Compound	Space group	Theory	Result
melilite-type Be2F7LiNa2	-	r²SCAN	electron Fröhlich parameter α_e 5.99; Fröhlich electron-phonon coupling parameter for holes 20.4; average longitudinal optical (LO) phonon energy 46 meV
As2Se2S	C2/m	r²SCAN+rVV10 and r²SCAN	electron Fröhlich parameter α_e 0.519; electron polaron binding energy E_p 12 meV; polaron mass for electrons 0.22 m_e; Fröhlich electron-phonon coupling parameter for holes 1.02; hole-polaron binding energy E_b 24 meV; m* (hole polaron) 0.98 m_e
Bi2Se3	C2/m, #12	r²SCAN+rVV10 and r²SCAN	electron Fröhlich parameter α_e 0.547; electron polaron binding energy E_p 9.0 meV; polaron mass for electrons 0.19 m_e; average longitudinal optical (LO) phonon energy 16 meV
AgCs2S4V	Fddd, #70	r²SCAN+rVV10 and r²SCAN	electron Fröhlich parameter α_e 6.19; Fröhlich electron-phonon coupling parameter for holes 4.08; hole-polaron binding energy E_b 73 meV; average longitudinal optical (LO) phonon energy 17 meV